Simulation summary

cubic Y2O3 (space group Ia-3, No. 206), nickel on the yttrium site, charge 0, spin 1/2, on the Y site with 6 O at a mean 2.28 Å, about Ci symmetry, nucleus: Y with 6 O at 2.20 to 2.35 Å, 4.0 Å from the atom with the most spin, mean of 2 alike | PBEsol on HSE06 geometries (remark: hardly checked against measurements for such a metal; the isotropic part lacks core polarization) | isotropic ⁸⁹Y hyperfine coupling a: -1.78 MHz | axial ⁸⁹Y hyperfine coupling b (A∥ = a + 2b): -0.51 MHz
ordered Hf0.5Zr0.5O2 (space group Pc, No. 7), yttrium–titanium defect pair (Y_Zr–Ti_Hf), polar orthorhombic phase, Hf and Zr in alternate (001) planes, charge 0, spin 1/2, about C1 symmetry, nucleus: Y with 8 O at 2.16 to 3.02 Å, part of the defect, 2.38 Å from the atom with the most spin | r²SCAN on HSE06 geometries (remark: hardly checked against measurements for such a metal; a lower, rearranged state exists; the isotropic part lacks core polarization) | isotropic ⁸⁹Y hyperfine coupling a: 0.76 MHz | axial ⁸⁹Y hyperfine coupling b (A∥ = a + 2b): -0.47 MHz